| crystal | space group | method | net magnetization [Bohr magnetons per atom] |
|---|---|---|---|
| MnPd2Au6 | No. 12 | r2SCAN | 0.00 |
| ScTiCoRu | No. 99 | r2SCAN | 0.00 |
| Tl2Cr2SnSe6 | No. 12 | r²SCAN+rVV10 | 0.00 |
| Li21Fe4O16 | C2 | r²SCAN+U | 0.46 |
| NiAu5 | No. 65 | r2SCAN | 0.00 |
| MnPt5Au2 | No. 139 | r2SCAN | 0.70 |
| SrNi2Sn2O7 | I4/mmm | r²SCAN+U | 0.00 |
| Cs2RbHg3F12 | No. 5 | r2SCAN | 0.00 |
| Ba4Rh3ZrO12 | No. 166 | r2SCAN | 0.00 |
| KNaEuNbO5 | P4/nmm | r2SCAN | 0.00 |
| SrMnO2Br | No. 63 | r²SCAN+U | 0.00 |
| Y12Co5Bi | Immm | r2SCAN | 0.00 |
| Nb2MnPt3 | Cmmm | r2SCAN | 0.00 |
| CsCo2ScCl8 | No. 12 | r²SCAN+U+rVV10 | 0.00 |
| neptunium trichloride | No. 63 | r²SCAN+rVV10 | 0.00 |
| Mn(PF6)2 | No. 2 | r²SCAN+U+rVV10 | 0.00 |
| KZnUTe3 | No. 11 | r²SCAN+rVV10 | 0.50 |
| Ba3Ag2Ge3 | No. 63 | r2SCAN | 0.07 |
| Mn2ZnC | No. 160 | r2SCAN | 0.00 |
| Cs2MnBr2Cl4 | No. 139 | r²SCAN+U+rVV10 | 0.00 |
| Ca3Fe4Ge4 | No. 217 | r2SCAN | 0.00 |
| Fe8Ga | No. 139 | r2SCAN | 2.32 |
| C18H20MnN4O6S2 | No. 2 | r²SCAN+rVV10 | 0.10 |
| NiNCl2 | No. 12 | r²SCAN+U+rVV10 | 0.50 |